First-principles data

r2SCAN+D3(BJ) run on ScO2 (010) surface (No. 12), 10.1 Å thick layer finished: VBM depth below vacuum = 4.88 eV
DFT-PBEsol run on SrNiF4 (010) surface (No. 36), 14.3 Å thick layer (remark: not the ground state) finished: VBM depth below vacuum = 5.50 eV